Computed values

1. Hf1 O4 Si1 (I4$_{1}$/amd), hafnium vacancy, net spin 1 μB at charge +1 and 0 μB at charge 0: HSE generalised configuration coordinate offset ΔQ between the +1 and 0 charge states 2.60 amu^½ Å, maximum atomic displacement between charge states +1 and 0 0.16 Å